With r2SCAN+rVV10, we obtain for HBr/Ge(100) at a coverage of 1.6 HBr per nm², starting from the clean p(2×2) buckled-dimer surface (1.28 nm² cell) (remark: from a provisional projection) an initial-state average ICOHP of the back bonds to Ge left unbroken, for surface Ge that gains 1 added Br neighbours of -4.86 eV and a mean ICOHP of the intact Ge–Ge back bonds after modification, for surface Ge bonded to 1 added Br of -4.93 eV.